We ran RPBE//rev-vdW-DF2 on CH₃ adsorbed on CH₂CHCHCH₂-precovered Mo(110) with 1.8 CH₂CHCHCH₂ per nm² (1.12 nm² of surface per periodic cell) (remark: the same calculation in rev-vdW-DF2 missed its lab check on clean surfaces; the layer has a lower arrangement that the search missed) and found that its E_ads (negative if bound) is -1.94 eV and its change in E_ads with respect to the pristine surface (positive = less strongly bound) is 0.10 eV.
When Zn(C2H5)2 adsorbed on Ir(111) precovered with 1.9 hfac per nm² (1.61 nm² cell, hfac: hexafluoroacetylacetonate) is calculated with RPBE//rev-vdW-DF2 (remark: the same calculation in rev-vdW-DF2 missed its lab check on clean surfaces), the E_ads (negative if bound) is 0.93 eV.